Computed values

crystal & symmetry & method & energy of mixing from ZnSnSb2 and ZnSnP2 in the I-42d structure [meV/atom] \\
\hline
ZnSnSbP & Cc & MACE-MPA-0+D3(BJ) (machine-learned potential) & 18.20 \\